First-principles data

Within DFT-PBEsol, Os3Pd4 (C2/m) is found to have a bulk modulus B_0 of 282 GPa.
Hg2BeSeTe2 (P3m1, no. 156) was studied in PET-OMat-S (machine-learned potential), where its lowest q = 0 optical phonon frequency ν_opt (minus sign if imaginary) equals 20.82 1/cm.
Within DFT-HSE06, LiZn2ScO4 (I-4) is found to have a calculated energy band gap of 4.51 eV.
Xe (Fm-3m, no. 225) was studied in HSEsol, where its calculated energy band gap equals 7.32 eV. As measured, Xe (solid, Fm-3m) has a band gap of 9.33 eV.
Within sX-LDA, CuGa2PS2 (I-4m2, no. 119) (+4.5% uniaxial strain along [001], other dimensions held) is found to have a calculated energy band gap of 1.45 eV.
Within DFT (LDA), TiPt3Al5 (Imm2, no. 44) (remark: doubtful: it includes the strain energy of another functional's geometry) is found to have an enthalpy of formation of -0.82 eV atom⁻¹.
Within DFT-r2SCAN, Ni2Ag6In (Immm, no. 71) is found to have a density of states within about 0.2 eV of the Fermi energy of 0.359 states/eV per atom.
Within DFT-HSE06, LiRuS3 (R-3) is found to have a calculated energy band gap of 0.00 eV.